Computed values

According to r2SCAN, orthorhombic lanthanum manganite has a maximum local magnetic moment of 3.39 μ_B, a Js of 0.78 T and an absolute DOS spin polarization at EF of 100 %. Experimentally, it has an ordered moment of 3.7 μB (for Mn).

At the r2SCAN+U+rVV10 level, Ca2CoO2Br2 in I4/mmm, tetragonal shows a maximum local magnetic moment of 2.44 μ_B, a Js of 0.00 T and an energy gain of the FM state over the most stable alternative spin configuration of -120 meV per magnetic atom.

According to PBE, ScTa2B4 in Immm has an E_f of -0.84 eV per atom.

At the r2SCAN level, Rb2NaMoCl6 in P-6m2 shows a density of 2.95 g/cm^3, a signed distance to the hull of all other phases (positive above) of 40 meV per atom and a cohesive energy of 3.41 eV per atom.